Calculated properties

harmonic transition-state theory on optB88-vdW//rev-vdW-DF2 gives the reaction HCOOH* + F* → HCOO* + HF* on the Mo(111) surface (remark: the same calculation in rev-vdW-DF2 missed its lab check on barriers) a log10 of the site-normalized forward rate constant in s⁻¹ at unit coverages, 200 °C of 7.1, a log10 of the site-normalized forward rate constant in s⁻¹ at unit coverages, 300 °C of 8.0, a log10 of the site-normalized forward rate constant in s⁻¹ at unit coverages, 400 °C of 8.5 and a base-10 logarithm of the per-site reverse rate constant in s⁻¹ at 300 °C and unit coverages of 11.5.
r2SCAN with semicore states predicts that a Zn atom (bonded to 4 O at 1.96 to 2.17 Å) in amorphous indium zinc oxide with an atomic In:Zn ratio of 1:3 (defect-free, quenched sample 1) (remark: such values missed their lab check; a learned potential made the glass) has a C_Q(⁶⁷Zn) of 47.1 MHz.
HSE06 (relaxed in HSE06) predicts that substitutional Cl at the O site in amorphous In2O3 (at an O site originally bonded to In at 2.09 Å, In at 2.14 Å, In at 2.21 Å, In at 2.27 Å) (remark: a learned potential made the glass; not checked against measurements; one site in one model; a lower form of another sort isn't counted) has an energy of reaction of ½Cl2 with the oxygen vacancy of charge 0 to give a filled site of charge +1 (Fermi level at the bottom of the conduction band, negative if energetically favourable) of -1.48 eV and an energy of reaction of ½Cl2 with the oxygen vacancy of charge +2 to give a filled site of charge +1 (Fermi level at the bottom of the conduction band, negative if energetically favourable) of -0.95 eV.
HSE06 on r2SCAN+rVV10 geometries gives rock salt AlN with Be on 12.5% of the cation sites and compensating vacancies on 4.17% of the N sites (stress-free, one quasi-random Al42Be6N46 cell) (remark: this method missed its lab check) a computed E_g (counting any defect levels) of 2.58 eV.
r²SCAN predicts that an O atom (bonded to 2 In and 1 Ga; 3.48 Å from the defect) at an O vacancy holding one H (charge -1; as H on metal; the missing O was bonded to 2 Ga and 1 Zn; nearest metals In at 2.0 Å, In at 2.1 Å, In at 2.4 Å, Ga at 2.8 Å and Ga at 3.5 Å) in am-InGaZnO4 (remark: such values missed their lab check; a learned potential made the glass; it may ionize in a larger cell; metals trap two of the electrons, and in HSE06 such forms are almost never as stable as charge +1) has a ¹⁷O quadrupolar coupling constant C_Q of 4.98 MHz and an electric field gradient asymmetry parameter of 0.10.
PBEsol predicts that AlN in the flat-layer P6_3/mmc-type hexagonal structure (planarity imposed), 50% of cation sites occupied by Lu (stress-free, one quasi-random Al24Lu24N48 cell) (remark: not checked against measurements) has a cell parameter a of 3.584 Å and a c lattice parameter of 4.530 Å.
ωB97M-V//ωB97X-D3(BJ) predicts that the gas-phase proton-transfer reaction NbCl5 + CH3OH → Nb(CH3O)Cl4 + HCl (remark: this method missed its lab check on activation energies) has an enthalpy of activation at 298 K (singlet pathway, from separated reactants) of -7.3 kJ/mol.
PBE0-D3(BJ)/SMD//B3LYP-D4 predicts that the oxidation of the Ge–Sn bond in the GeSn cluster model Ge(OH)3-SnH3 by H2O2 in aqueous solution (3 further explicit waters, etchant at 1 mol/L, multistep oxidation) (remark: this method missed its lab check; the change with temperature is unreliable) has a base-10 logarithm of the per-bond Eyring rate in s⁻¹ at 80 °C and an etchant concentration of 1 mol L⁻¹ of -4.5.
transition-state theory on PBEsol with r2SCAN+rVV10's prefactor gives one adsorbed Mo atom on an W(100) substrate (remark: the same calculation in r2SCAN+rVV10 missed its lab check on barriers) a surface-diffusion hop rate per path, lowest-barrier direction, 25 °C of 1.6e-19 s⁻¹, a surface-diffusion hop rate per path, lowest-barrier direction, 100 °C of 3.3e-13 s⁻¹, a surface-diffusion hop rate per path, lowest-barrier direction, 250 °C of 5.4e-06 s⁻¹ and a surface-diffusion hop rate per path, lowest-barrier direction, 400 °C of 0.054 s⁻¹.
ωB97M-V/SMD//B3LYP-D4 predicts that the oxidation of the Si–Ge bond in Si(OSiH3)3-GeH3 (a cluster model of SiGe beneath its native oxide) by HO2⁻ in aqueous solution (3 further explicit waters, etchant at 1 mol/L, multistep oxidation) (remark: this method missed its lab check; ωB97M-V's barriers for Ge and SiGe are far above those from measured etch rates) has a largest free energy barrier at 25 °C measured from the reactants or any preceding minimum of 40.0 kJ/mol and a base-10 logarithm of the per-bond Eyring rate in s⁻¹ at 25 °C and an etchant concentration of 1 mol L⁻¹ of 5.8.
r2SCAN+rVV10 gives the Cr(001)/P4mm-BaTiO3(001)/Cr(001) junction in short circuit (17 cation planes thick, ending in BaO, bcc Cr strained to fit the film, abrupt single-domain model) (remark: not checked against measurements) a lower principal epitaxial strain of the electrode on the film (tensile positive) of -0.6 % and a principal strain ε_max of the electrode constrained to the film lattice (negative if compressive) of -0.6 %.
r²SCAN gives aluminum-doped ZrO2, monoclinic P21/c polymorph, 6.25% cation-site substitution, 1.56% of O sites vacant as compensation (stress-free, one quasi-random Zr30Al2O63 cell) (remark: not checked against measurements) a pseudocubic lattice parameter, shortest axis of 5.152 Å, an intermediate pseudocubic lattice parameter of 5.177 Å and a largest pseudocubic lattice parameter of 5.337 Å.
PBEsol predicts that a rutile cell of 8 TiO2 formula units with 2 Ti replaced with Y and 1 O atom removed (lowest arrangement found, (110) film clamped to the lattice of RuO2, space group Cm, the ideal rutile cell's axes a ≤ b) (remark: not checked against measurements; the rutile cell is partly reconstructed; for one orientation of the dopants; the cell is polar, so this may be a frozen ferroelectric's response; undoped rutile TiO2 comes out much too soft; includes local shifts around the defects) has an ionic polarization calculated from formal charges of 2.1 μC cm⁻².
r2SCAN on HSE06 geometries predicts that Au substituting for Si in beta-Si3N4 (charge 0, spin 1/2, about C1 symmetry, nucleus: N with 3 Si at 1.73 to 1.74 Å, 2.67 Å from the atom with the most spin) (remark: the ground state is unsure) has a ¹⁴N quadrupole coupling constant e²qQ/h of -2.12 MHz and a local spin population from Voronoi analysis of 0.031 electrons.
PBE0-D3(BJ)//ωB97X-D3(BJ) gives gaseous RuH(CO)⁻ (triplet, anion of: carbonylhydridoruthenium) (remark: the singlet is spin-contaminated, so the true gap may differ much; a ground state's spin is unsure) a singlet–triplet electronic energy gap (E_S − E_T) of 0.00 eV.
PBE0-D3(BJ)//ωB97X-D3(BJ) gives dissociative electron attachment to gas-phase IrOBr2 yielding Br⁻ and IrOBr (remark: not checked against measurements) a 0 K thermochemical threshold energy of -0.46 eV.